Computed values

- one Br atom on free-standing bicrystalline graphene with a 21.8° misorientation (pentagon-heptagon tilt boundary), at the TS for diffusion through the layer: r²SCAN+rVV10 (remark: bonds of the sheet break open) distance from the sheet's mid-plane 0.08 Å, Bader charge of Br 0.56 e, magnetic moment in the PAW sphere of Br 0.00 μB, shortest distance from the guest Br to the sheet's C 1.90 Å, largest displacement of an atom of the sheet 2.14 Å, deformation energy of the sheet 12.00 eV